Calculated properties

Within r2SCAN on HSE06 geometries, a pair made of Zr incorporated on the Hf sublattice and a missing O atom in o-hafnium dioxide (Pca21) (charge +1, spin 1/2, on the O site with 3 Hf at a mean 2.10 Å, about C1 symmetry, nucleus: Hf with 7 O at 2.04 to 2.26 Å, 6.43 Å from the atom with the most spin) (remark: the electron may be partly the host's own; the isotropic part lacks core polarization) is found to have an isotropic hyperfine coupling constant of ¹⁷⁷Hf of 15.6 MHz and a ¹⁷⁷Hf dipolar HFC A_dip (A∥ = A_iso + 2A_dip) of 0.57 MHz.